Computed values

MACE-MPA-0 (machine-learned potential) run on TiSiGe [Fdd2] finished: enthalpy of formation = -0.46 eV/atom